Calculations on substitutional Al at a lattice site 0.7 Å below the stepped Mo(321) surface with rev-vdW-DF2 yield a vertical position of Al above the clean surface's outermost atoms of -0.55 Å, a shift of Al from its lattice site of 0.20 Å, a distance from the aluminum atom to its nearest molybdenum neighbor of 2.73 Å, a QTAIM charge of Al of 0.69 e and a maximum displacement of the host atoms of 0.09 Å.
Calculations on Al in place of one Ni atom 0.5 Å below the Ni/Si-terminated NiSi(111) surface (axes b < a < c) with rev-vdW-DF2 yield a vertical position of Al above the clean surface's outermost atoms of -0.39 Å, a shift of Al from its lattice site of 0.27 Å, a distance from the aluminum atom to its nearest nickel neighbor of 2.47 Å, a distance from the aluminum atom to its nearest silicon neighbor of 2.55 Å, a QTAIM charge of Al of 1.44 e and a maximum displacement of the host atoms of 1.19 Å.
Calculations on a single Al-for-Co substitution 3.0 Å under the mixed Co–Si termination of CoSi(100) with rev-vdW-DF2 yield a vertical position of Al above the clean surface's outermost atoms of -2.89 Å, a shift of Al from its lattice site of 0.18 Å, a distance from the aluminum atom to its nearest cobalt neighbor of 2.48 Å, a distance from the aluminum atom to its nearest silicon neighbor of 2.48 Å, a QTAIM charge of Al of 2.00 e and a maximum displacement of the host atoms of 0.35 Å.
Calculations on substitutional Al on one Si site 0.5 Å below the Si-terminated (112) surface of tetragonal WSi$_{2}$ with rev-vdW-DF2 yield a vertical position of Al above the clean surface's outermost atoms of -0.34 Å, a shift of Al from its lattice site of 0.18 Å, a distance from the aluminum atom to its nearest silicon neighbor of 2.58 Å, a distance from the aluminum atom to its nearest tungsten neighbor of 2.72 Å, a QTAIM charge of Al of 1.36 e and a maximum displacement of the host atoms of 0.15 Å.
Calculations on substitutional Al at the Si site 5.4 Å below the Sc-terminated ScSi(010) surface (axes c < a < b) with rev-vdW-DF2 (remark: run without spin, though it may be magnetic) yield a vertical position of Al above the clean surface's outermost atoms of -5.34 Å, a shift of Al from its lattice site of 0.05 Å, a distance from the aluminum atom to its nearest silicon neighbor of 2.47 Å, a distance from the aluminum atom to its nearest scandium neighbor of 2.80 Å, a QTAIM charge of Al of -0.23 e and a maximum displacement of the host atoms of 0.09 Å.
With rev-vdW-DF2, we obtain for Al in place of one Ir atom 3.5 Å below the Si-terminated IrSi(011) surface (axes b < a < c) (remark: a whole plane shifted sideways, so it may depend on the slab's size) a vertical position of Al above the clean surface's outermost atoms of -3.26 Å, a shift of Al from its lattice site of 0.26 Å, a distance from the aluminum atom to its nearest silicon neighbor of 2.51 Å, a distance from the aluminum atom to its nearest iridium neighbor of 2.61 Å, a QTAIM charge of Al of 1.95 e and a maximum displacement of the host atoms of 0.40 Å.
Calculations on Al in place of one Si atom 1.9 Å below the Si-terminated PtSi(011) surface (axes b < a < c) with rev-vdW-DF2 yield a vertical position of Al above the clean surface's outermost atoms of -1.95 Å, a shift of Al from its lattice site of 0.09 Å, a distance from the aluminum atom to its nearest platinum neighbor of 2.50 Å, a distance from the aluminum atom to its nearest silicon neighbor of 2.75 Å, a QTAIM charge of Al of 1.99 e and a maximum displacement of the host atoms of 0.13 Å.
Calculations on substitutional Al on one Si site 0.4 Å below the Si-terminated ZrSi$_{2}$(021) surface (axes c < a < b) with rev-vdW-DF2 yield a vertical position of Al above the clean surface's outermost atoms of -0.33 Å, a shift of Al from its lattice site of 0.10 Å, a distance from the aluminum atom to its nearest silicon neighbor of 2.59 Å, a distance from the aluminum atom to its nearest zirconium neighbor of 2.88 Å, a QTAIM charge of Al of 0.34 e and a maximum displacement of the host atoms of 0.07 Å.